DFT results

- amorphous InGaZnO4 (cooled at 3 K/ps), O atom (bonded to 1 In, 2 Ga and 1 Zn at 1.84 to 2.39 Å), defect-free, quenched sample 1: r2SCAN with semicore states (remark: such values missed their lab check; a learned potential made the glass) quadrupole coupling C_Q of ¹⁷O 3.21 MHz